DFT results

densified amorphous SiO2, reaction Si-O + HF → Si-F + H-O of one molecule with one Si-O bond, at one 1.64 Å bond picked for a low product, with the attacked Si bonded to 4 O, and the leaving O to 2 Si at an angle of 123° to the bond / PBE0-D3(BJ) on r2SCAN+rVV10 geometries (remark: the glass is a bond-switching model; a higher saddle may lie on the way) / calculated Γ-point band gap of the cell at the transition state 8.22 eV